Calculated properties

Compound	Symmetry	Case	Theory	Result
Sb₆STe₈	-	2D form, isotropic in-plane strain of +1.6%	TPSS	electron affinity 4.52 eV
InScN₂	R3̄m, no. 166	ε_biax = +2% in the (101̄0) plane	MACE-MPA-0 (machine-learned potential)	volume 12.5 Å³/atom